First-principles data

1. EuC2 (europium dicarbide) in C2/c, no. 15: HSE06 largest spin moment on one atom 6.867 μB
2. MoLaO4 in I4_1/amd, no. 141: PBEsol largest spin moment on one atom 0.367 μB
3. GdAuOSe in P4/nmm: r2SCANh largest spin moment on one atom 6.781 μB
4. C20H16Br4FeS8Se8 in P-1, +1% uniaxial strain along [010]: HSE06+D3(BJ) largest spin moment on one atom 4.026 μB
5. VMnCoS4 in Cm, no. 8, 120° spin spiral: AM05 largest spin moment on one atom 1.090 μB
6. Eu2CN2Cl2 in C2/m: LDA largest spin moment on one atom 7.003 μB
7. Sn2V2S5Se3 in Pm, no. 6: HSE06+D3(BJ) largest spin moment on one atom 1.504 μB
8. KCdCrBr6 in P312, -0.5% biaxial strain in the (0001) plane: r2SCAN largest spin moment on one atom 3.035 μB, energy relative to the unstrained cell 0.222 meV/atom, mean in-plane stress, positive in tension -0.192 GPa
9. VOCl (vanadium oxymonochloride), nanosheet, under an in-plane biaxial strain of +4.8%: HSE06 largest spin moment on one atom 1.880 μB
10. FePd2Cu in I4/mmm, spins parallel: r2SCAN+SOC largest spin moment on one atom 3.369 μB, largest orbital moment on one atom, in size 0.058 μB
11. FeKO6I in P312, no. 149, under an applied pressure of 5 GPa: MS2 largest spin moment on one atom 1.628 μB
12. UYO4 in P4/mmm, no. 123, under biaxial strain of +2.4% in the (001) plane, other dimensions fixed: MGGAC largest spin moment on one atom 1.170 μB